Calculated properties

## H₂ILa (space group P3̄m1), two-dimensional structure, 1 ML
r²SCAN+D3(BJ)+SOC results
reciprocal of the direction-averaged inverse hole effective mass: 1.469 m₀